Calculated properties

Crystal & Symmetry & Method & Remark & Result \\
\hline
Mo2Nb & #123 & LDA & doubtful & density of states within about 0.2 eV of the Fermi energy 0.508 states/eV per atom \\
SnAu4Sc4Ge3 & #215 & HSE06 & doubtful: it includes the strain energy of another functional's geometry & E_mix (ref. ScAuSn and ScAuGe, both F-43m) 11.36 meV/atom \\